Simulation summary

Formula & Symmetry & Theory & Result \\
\hline
C₂₄H₃₀Cl₂N₂O₆ & P1̄ & r²SCAN+rVV10 & effective mass of holes in a direction inclined at 3° to [111] 11 m_e; hole effective mass mh* at 31° from [100] 14 m_e; effective mass of holes in a direction inclined at 27° to [11̄0] 21 m_e \\
C9H6O3W & P21/m & r²SCAN+rVV10 & hole effective mass along the b axis 15 m_e; hole effective mass at 19 degrees from the direction perpendicular to the bc plane 16 m_e; mh at 19° to [001] 21 m_e \\
Y₂Ti₂O₇ & P2₁ & DFT-r2SCAN & effective mass of holes in a direction inclined at 14° to [101] 1.9 m_e; effective mass of holes in a direction inclined at 17° to [101̄] 2.8 m_e; hole effective mass along the b axis 5.6 m_e \\
Rb₃Ac₂PuTe₆ & C2/m & r²SCAN+rVV10 & hole effective mass mh* at 5° from [100] 3.7 m_e; hole effective mass along the b axis 14 m_e; hole effective mass at 5° from the c* axis 37 m_e \\
NaTl3Cr2O8 & P-3m1 & DFT-r2SCAN & valence-band hole effective mass within the ab plane 1.7 m_e; c-axis hole effective mass 1.0 m_e \\
In₂ZrF₆ & P3̄m1 & DFT-r2SCAN & valence-band hole effective mass within the ab plane 0.24 m_e; c-axis hole effective mass 4.9 m_e \\
KSn₂VF₈ & P1̄ & r²SCAN+U+rVV10 & effective mass of holes in a direction inclined at 2° to [110] 10 m_e \\
Sr3MnSnO7 & I4mm & r²SCAN+U & valence-band hole effective mass within the ab plane 4.2 m_e; c-axis hole effective mass 2.0 m_e \\
NaBiSn₂Br₈ & P2/m & r²SCAN+rVV10 & effective mass of holes in a direction inclined at 7° to [101̄] 0.44 m_e; hole effective mass along the b axis 0.69 m_e; effective mass of holes in a direction inclined at 10° to [101] 2.0 m_e \\
Rb₂Mg₂BiSb & P4mm & r²SCAN+rVV10 & valence-band hole effective mass within the ab plane 0.39 m_e; c-axis hole effective mass 6.7 m_e \\
RuC₄O₄I₂ & C2/c & r²SCAN+rVV10 & effective mass of holes in a direction inclined at 7° to [101̄] 2.2 m_e; effective mass of holes in a direction inclined at 24° to [101] 26 m_e; hole effective mass along the b axis 44 m_e \\
LaNb(PO₄)₂(SO₄) & Cc & DFT-r2SCAN & mh at 2° to [001] 1.9 m_e; hole effective mass at 2 degrees from the direction perpendicular to the bc plane 20 m_e; hole effective mass along the b axis 33 m_e \\
MnB₂O₄ & P2₁/c & r²SCAN+U & hole effective mass along the b axis 5.5 m_e; effective hole mass mh along the reciprocal axis a* 7.7 m_e \\
LaP₅O₁₄ & P2₁/c & DFT-r2SCAN & mh at 10° to [001] 19 m_e; hole effective mass along the b axis 25 m_e; hole effective mass at 10 degrees from the direction perpendicular to the bc plane 37 m_e \\
KLiInAs₂ & C2/m & r²SCAN+rVV10 & hole effective mass along the b axis 0.11 m_e; mh at 11° to [001] 0.60 m_e; hole effective mass at 11 degrees from the direction perpendicular to the bc plane 7.0 m_e \\
K₃Sc₂UTe₆ & C2/m & r²SCAN+rVV10 & hole effective mass along the b axis 10 m_e; hole eff. mass (a direction) 14 m_e \\
double perovskite Ca₂CrTaO₆ & - & r²SCAN+U & hole effective mass along the b axis 2.7 m_e; hole eff. mass (a direction) 2.7 m_e \\
ε-Ag₂V₄O₁₁ & - & DFT-r2SCAN & hole effective mass along the b axis 1.7 m_e; hole eff. mass (a direction) 1.8 m_e \\
YCr2S4 & Imma & DFT-r2SCAN & hole eff. mass (a direction) 0.49 m_e; hole effective mass along the b axis 0.54 m_e \\
PdO₂ & P6₃mc & r²SCAN+rVV10 & valence-band hole effective mass within the ab plane 3.4 m_e; c-axis hole effective mass 8.7 m_e \\
Rb₂KGaSb₂ & Ibam & r²SCAN+rVV10 & c-axis hole effective mass 1.2 m_e; hole effective mass along the b axis 1.6 m_e; hole eff. mass (a direction) 2.1 m_e \\
LiTiV₂O₆ & P1 & r²SCAN+U & mh at 7° to [001] 3.9 m_e; effective mass of holes at 21° to the ac-plane normal 6.5 m_e; hole effective mass at 5 degrees from the direction perpendicular to the bc plane 11 m_e \\
CsLiInBr₃ & P2₁/m & r²SCAN+rVV10 & hole effective mass along the b axis 5.0 m_e; effective mass of holes in a direction inclined at 5° to [101] 8.5 m_e; effective mass of holes in a direction inclined at 5° to [101̄] 48 m_e \\
K₂Cr₂USe₆ & C2/m & r²SCAN+rVV10 & hole eff. mass (a direction) 2.2 m_e; hole effective mass along the b axis 14 m_e; hole effective mass perpendicular to the ab plane 46 m_e \\
CsCoRe₂O₈ & C2/m & r²SCAN+U & hole effective mass along the b axis 2.8 m_e; hole eff. mass (a direction) 3.4 m_e \\
C₆H₄ClNO₃ & P2₁/c & r²SCAN+rVV10 & hole effective mass along [101̄] 1.9 m_e; hole effective mass at 21 degrees from the direction perpendicular to the bc plane 4.5 m_e; hole effective mass along the b axis 15 m_e \\
ZnHfN₂ & I4₁/amd & DFT-r2SCAN & valence-band hole effective mass within the ab plane 0.45 m_e; c-axis hole effective mass 1.6 m_e \\
CsMgNiCl₆ & C2 & r²SCAN+U+rVV10 & hole effective mass mh* at 9° from [100] 7.0 m_e; hole effective mass at 9° from the c* axis 29 m_e \\
PbNp(PO4)2 & R-3 & DFT-r2SCAN & valence-band hole effective mass within the ab plane 20 m_e \\
AgMnBrCl₆ & C2 & r²SCAN+U+rVV10 & mh at 14° to [001] 1.6 m_e; hole effective mass along the b axis 3.5 m_e; hole effective mass at 14 degrees from the direction perpendicular to the bc plane 12 m_e \\
Ag₃P₂O₇ & Imma & DFT-r2SCAN & hole eff. mass (a direction) 0.71 m_e; hole effective mass along the b axis 1.8 m_e; c-axis hole effective mass 2.0 m_e \\
CH₂ClI & Pna2₁ & r²SCAN+rVV10 & hole effective mass along the b axis 4.8 m_e; c-axis hole effective mass 7.5 m_e; hole eff. mass (a direction) 11 m_e \\